r2SCAN molecular dynamics gives the recoil ejection of Si from the surface of Si(100)-(2×1), with one F on each dimer atom (kick along the outward normal to the Si atom, which has 4 Si-Si bonds to the surface and lies 2.71 Å below the highest atom, 1.18 nm² cell at 0 K) (remark: this method missed its lab check on differences between elements' cohesive energies; it passes close to another atom; from the kinematics of one elastic head-on hit from behind, so not a sputtering threshold) a min. He ion impact energy for threshold recoil of 29.7 eV, a min. Ne ion impact energy for threshold recoil of 13.3 eV, a min. Ar ion impact energy for threshold recoil of 13.4 eV, a min. Kr ion impact energy for threshold recoil of 17.2 eV, a min. Xe ion impact energy for threshold recoil of 22.3 eV and an electron beam energy at the knock-on threshold of 145 keV.
r2SCAN molecular dynamics gives the recoil ejection of O from the surface of reconstructed amorphous HfO$_2$ with F (kick along the outward normal to the O atom, which has 3 O-Hf bonds to the surface and lies 3.15 Å below the highest atom, 1.19 nm² cell at 0 K) (remark: not checked against measurements; a learned potential made the glass; from the kinematics of one elastic head-on hit from behind, so not a sputtering threshold) a min. He ion impact energy for threshold recoil of 16.5 eV, a min. Ne ion impact energy for threshold recoil of 10.7 eV, a min. Ar ion impact energy for threshold recoil of 12.9 eV, a min. Kr ion impact energy for threshold recoil of 19.6 eV, a min. Xe ion impact energy for threshold recoil of 27.2 eV and an electron beam energy at the knock-on threshold of 71.8 keV.